Simulation summary

PET-MAD-S 1.6 (machine-learned potential) predicts that MoN12WZr6 (Cm) has a cell volume per atom of 12.4 Å³/atom.

DFT-PBEsol predicts that Ti3Mo2 (R-3m) has an E_f of -0.12 eV/atom.

DFT (LDA) gives CoNbSe2 (P-4m2) ((001) plane strained biaxially by +2.4%) a density of electronic states g(E) within roughly 0.2 eV on either side of the Fermi level of 0.826 states/eV per atom, an average Fermi velocity of 1.573 10⁵ m/s, an electron spin polarization in an energy window around EF of 2.61 %, a max. atomic spin moment ms of 0.284 μB, an energy difference ΔE with respect to the unstrained lattice of 10.99 meV/atom and an average in-plane stress (σxx + σyy)/2 (tensile > 0) of 3.564 GPa.

MACE-MPA-0 (machine-learned potential) gives Ge2NiPtTi2 (R3m) (remark: without LO-TO splitting) a highest Γ-point phonon frequency of 252 cm^-1.

AM05 predicts that C2La2Zn (I4/mmm) (remark: doubtful: it includes the strain energy of another functional's geometry) has an E_f of 0.02 eV/atom.

DFT-PBEsol predicts that CCrN4Ti4 (I4mm) has a calculated bandgap energy of 0.00 eV.

DFT-PBEsol predicts that AlInO3 (R3c) has a hole effective mass (harmonic mean over directions) of 2.681 m_0, a shear modulus (VRH average) of 101.8 GPa, a polycrystalline Young's modulus (Hill) of 257.3 GPa, an elastic tensor component C11 of 376.3 GPa, an elastic tensor component C12 of 155.3 GPa and an elastic tensor component C13 of 92.54 GPa.

rev-vdW-DF2 predicts that I2Sr (R-3m) has a bulk modulus K of 12 GPa.

hybrid DFT (HSE06) predicts that CFe2SnW (P4/mmm) ((001) plane strained biaxially by -1%) has a density of electronic states g(E) within roughly 0.2 eV on either side of the Fermi level of 0.319 states/eV per atom, an electron spin polarization in an energy window around EF of -76.97 % and a max. atomic spin moment ms of 2.392 μB.

DFT (LDA) predicts that B2Co3Nb (P6/mmm) has an E_f of -0.52 eV/atom.

HSE06+D3 predicts that CdClI (P-1) has a cell volume per atom of 31.6 Å³/atom.

DFT (LDA) predicts that As2BiNi2Sb (P21) (remark: doubtful: it includes the strain energy of another functional's geometry) has an E_f of -0.07 eV/atom.

TM predicts that S2Se2Te2Zr3 (P-3m1) (P-3m1 site ordering, fraction of unlike pairs = 0%) (remark: doubtful: it includes the strain energy of another functional's geometry) has an energy difference ΔE with respect to the P3m1 arrangement having 33% dissimilar-atom pairs of -3.519 meV/atom.

DFT (r2SCAN) gives GaO6Y3 (Cmc21) (at a pressure of 10 GPa) (remark: doubtful) a hole effective mass (harmonic mean over directions) of 1.849 m_0.

DFT-PBEsol predicts that HgPb4SeTe4 (I4/mmm) (remark: doubtful) has an optical constant n at 589 nm of 4.409.

DFT (r2SCAN) predicts that SeTe2Zr3 (R32) has an E_f of -1.18 eV/atom.

MACE-MPA-0 (machine-learned potential) gives Ag3Au5Ti4 (I4mm) (remark: doubtful: it relaxed to a cell whose proportions differ from the given one's by over 8%) an E_f of -0.21 eV/atom.

DFT-PBEsol predicts that Al6Ga2Ru (P-62m) has a bulk modulus K of 98 GPa.

BLYP predicts that Mo3W (P2/m) (+0.75% axial strain in the [001] direction) has a density of electronic states g(E) within roughly 0.2 eV on either side of the Fermi level of 0.628 states/eV per atom and an average Fermi velocity of 6.985 10⁵ m/s.

GLLB-SC predicts that BeCd4S5 (I-4) has a hole effective mass (harmonic mean over directions) of 0.449 m_0.

DFT (r2SCAN) gives Ni6SnSr2 (C2/m) (+1% axial strain in the [100] direction) a longest Ni bond length in the first coordination shell of 3.081 Å and a mean lateral strain ε_lat of -0.281 %.

DFT-PBEsol predicts that Fe2Ni5Zn (I4/mmm) has a net spin moment of 0.91 μB per atom.

PET-OMat-S (machine-learned potential) predicts that CrMnW (Imma) (remark: without LO-TO splitting) has a highest Γ-point phonon frequency of 370 cm^-1.

DFT (r2SCAN) predicts that C12H10Cl2ZnN2O4 (P-1) (+1.5% uniaxial strain along [100]) has a calculated bandgap energy of 2.72 eV.

HSE06+D3(BJ) predicts that Br6Cu2Te (R-3) has a calculated bandgap energy of 2.44 eV.

PET-OMat-S (machine-learned potential) predicts that Ag2AlCu (P4/mmm) (same cell size and shape as Ni2CuAl) has an elastic tensor component C11 of 481.4 GPa, an elastic tensor component C12 of 377.6 GPa, an elastic tensor component C13 of 431.0 GPa, an elastic tensor component C33 of 417.6 GPa and an elastic tensor component C44 of 197.4 GPa.

r²SCAN+D3(BJ) predicts that O2W (R3m) has an elastic tensor component C33 of 59.66 GPa, an elastic tensor component C44 of 14.29 GPa and a Hill-averaged Poisson ratio of 0.257.

DFT (LDA) predicts that Ca2O6ScTa (Fm-3m) has a calculated bandgap energy of 3.07 eV.

DFT-PBEsol gives BaGeV2O8 (P-3m1) a bulk modulus K of 80 GPa.

PET-OMat-S (machine-learned potential) predicts that FeSbSe (P21/c) (-1.2% biaxial strain in the (001) plane) has an energy difference ΔE with respect to the unstrained lattice of 5.016 meV/atom and an average in-plane stress (σxx + σyy)/2 (tensile > 0) of -3.762 GPa.

hybrid DFT (HSE06) gives anatase-type O2Sn a calculated bandgap energy of 3.34 eV. In the lab, O2Sn (P42/mnm) shows a band gap of 3.5 eV (n-type electrode).

HSE06+D3 gives Cl (I-43m) a crystallographic density Dx of 1.079 g/cm³, an average nearest-neighbour interatomic distance of 1.964 Å, a lattice parameter a of 9.556 Å and a mean radius of the first coordination shell around the chlorine site of 1.964 Å. In the lab, Cl (solid, Cmce) shows a density of 2.09 g/cm³ (solidified gas).